First-principles data

Compound & Space group & Functional & Result \\
\hline
Y₃Sc₂Zn₃ & Immm & DFT-r2SCAN & permittivity at 633 nm (ε1) 0.84; permittivity at 633 nm (ε2) 16 \\
GaSbS₃ & Pnma & r2SCAN+rVV10 & elastic constant (C44) 9.9 GPa; elastic constant (C55) 6.8 GPa; elastic constant (C66) 38.1 GPa \\